{"formula": "rock-salt tin(II) selenide", "sg": "Fm-3m", "xc": "HSE06", "remark": "doubtful: the gap is so narrow that the bands may be crossed or inverted", "computed minimum direct energy gap [eV]": 0.089, "measured": "SnSe (orthorhombic, Pnma): smallest direct gap 1.2 eV (300 K)"}